Formula & Symmetry & Theory & Remark & E$_{form}$ [eV atom⁻¹] \\
\hline
orthorhombic V$_2$MnB$_2$ & Pnnm & PBE & - & -0.68 \\
cubic AgTe$_3$ & Im-3m & LDA & - & -0.01 \\
monoclinic ordered Mg$_{0.25}$Zn$_{0.75}$O & Pm & PW91 & doubtful: it includes the strain energy of another functional's geometry & -1.78 \\
cubic ReNiSb & F-43m & PBEsol & - & 0.63 \\
cubic Au$_2$PdSn & Fm-3m & SevenNet-0 (machine-learned potential) & - & -0.14 \\
cubic Cu$_4$SnP$_4$ & P-43m & PBE & - & 0.10 \\
monoclinic ordered Hg$_{0.5}$Zn$_{0.5}$Se & P2 & r²SCAN & doubtful: it includes the strain energy of another functional's geometry & -0.40 \\
trigonal MgPbSSe & P3m1 & WC & - & -0.77 \\